Calculated properties

- MoW5Ta (Fmm2, No. 42): GGA-PBEsol E_f -0.04 eV per atom
- AuPd5V2 (I4/mmm, No. 139): GGA-PBEsol (remark: not the ground state) E_f -0.20 eV per atom
- ordered Mo0.5W1.5Sb3 (Cm, No. 8): r²SCAN E_f 0.21 eV per atom
- In2Co3O8 (C2/m, No. 12): LDA (remark: doubtful: it includes the strain energy of another functional's geometry) E_f -1.61 eV per atom
- InAgSr (P-62m, No. 189): r²SCAN+SOC (remark: doubtful: it includes the strain energy of another functional's geometry) E_f -0.42 eV per atom
- ordered Ta0.75Nb0.25P (Cm, No. 8): GGA-PBEsol E_f -0.76 eV per atom
- Al4Mg2Sr3 (C2/m, No. 12): SevenNet-0 (machine-learned potential) E_f -0.15 eV per atom
- ordered In0.1Ga0.1Al0.8As0.8Sb0.2 (Pm, No. 6): MACE-MPA-0+D3(BJ) (machine-learned potential) E_f -0.30 eV per atom
- GaZnTi (P6_3/mmc, No. 194): GGA-PBEsol E_f -0.38 eV per atom
- In2AuAgTe8 (P-1, No. 2): r²SCAN+SOC (remark: doubtful: it includes the strain energy of another functional's geometry) E_f -0.14 eV per atom
- PtVB (Cmcm, No. 63): SevenNet-0 (machine-learned potential) E_f -0.64 eV per atom
- Pd4Pt4Mg (I4/mmm, No. 139): LDA (remark: doubtful: it includes the strain energy of another functional's geometry) E_f -0.25 eV per atom
- ordered Ba1.5Sr0.5CuAsO (Pm, No. 6): AM05 (remark: doubtful: it includes the strain energy of another functional's geometry) E_f -1.36 eV per atom
- Sn4PtS8Se2 (P3m1): LDA (remark: doubtful: it includes the strain energy of another functional's geometry) E_f -0.48 eV per atom
- CdSrH4F8 (F222, No. 22): r²SCAN E_f -2.42 eV per atom
- Li2SeI6 (R-3, No. 148), 2D sheet, 1-layer-thick film: rVV10 E_f -0.80 eV per atom
- InHf3 (P6_3/mmc, No. 194): HSE (remark: doubtful: it includes the strain energy of another functional's geometry) E_f -0.14 eV per atom
- AGS (AgGaS2) (Pmn2_1, No. 31): GGA-PBEsol E_f -0.43 eV per atom [measured: AgGaS2 (I-42d): formation enthalpy = -302.8 kJ/mol (298 K, EMF)]
- Y4Ir3Au (P4/mmm): PET-MAD-S 1.6 (machine-learned potential) E_f -0.92 eV per atom
- ordered In1.5Ga0.5B2As3Sb (P1, No. 1): r²SCAN+D3(BJ) (remark: doubtful: it includes the strain energy of another functional's geometry) E_f 0.08 eV per atom
- In2Ag3LiBa2Ge2 (Pmm2, No. 25): GGA-PBEsol E_f -0.32 eV per atom
- In9AgNi5 (P31m, No. 157): r²SCAN+rVV10 E_f -0.18 eV per atom
- In2PSb (Ima2): r²SCAN+SOC (remark: doubtful: it includes the strain energy of another functional's geometry) E_f -0.25 eV per atom
- AuSnInSe3 (Cmcm): GAM (remark: doubtful: it includes the strain energy of another functional's geometry) E_f -0.21 eV per atom
- TlLu2F7 (Cmmm, No. 65): r²SCAN E_f -3.90 eV per atom
- SnNb4Se8 (F-43m, No. 216): PET-OMAD-S (machine-learned potential) E_f -0.78 eV per atom
- Al4GaP3As2 (Cm): r²SCAN E_f -0.66 eV per atom
- IrPt2S6 (C2/m): r²SCAN+SOC (remark: doubtful: it includes the strain energy of another functional's geometry) E_f -0.43 eV per atom
- ordered Ta0.25Nb0.75Ni4Al (P-43m, No. 215): r²SCAN+rVV10 E_f -0.30 eV per atom
- Sn3VS3Se5 (Pm, No. 6), 2D sheet, 1-layer-thick film: LDA (remark: doubtful: it includes the strain energy of another functional's geometry) E_f -0.36 eV per atom
- IrPS3Se (C2/m, No. 12): LDA (remark: doubtful: it includes the strain energy of another functional's geometry) E_f -0.36 eV per atom
- La3As2S (P-3m1): optPBE-vdW (remark: doubtful: it includes the strain energy of another functional's geometry) E_f -1.88 eV per atom